Computed values

r²SCAN with a full core hole run on amorphous indium zinc oxide with an atomic In:Zn ratio of 2:1, O atom (neighbours In at 2.09 Å (which has 4 O), In at 2.15 Å (6 O), In at 2.16 Å (3 O); 2.3 Å from the defect) at an O vacancy (charge 0; the missing O was bonded to 2 In and 2 Zn; nearest metals In at 1.7 Å, Zn at 2.2 Å, In at 2.4 Å, Zn at 2.6 Å and Zn at 3.3 Å), broadened by 1 eV, energy scale aligned to the experimental peak of ZnO (remark: such values missed their lab check; a learned potential made the glass) finished: onset of the O K-edge absorption (where the cross-section reaches 0.25 Mb) = 530.57 eV, centroid of the O K-edge absorption (over 528 to 548 eV) = 538.12 eV, peak energy of the O K-edge absorption (1st of 4 peaks) = 533.1 eV, peak energy of the O K-edge absorption (2nd of 4 peaks) = 537.1 eV, peak energy of the O K-edge absorption (3rd of 4 peaks) = 540.9 eV, peak energy of the O K-edge absorption (4th of 4 peaks) = 544.8 eV